Task: estimate the DFT-r2SCAN result for HfZrNi4Si4 (hafnium zirconium nickel silicide) (Cmmm) (superlattice, 1/1 stacking).
Answer: average distance d_avg from Zr to the 16 nearest atoms 2.966 Å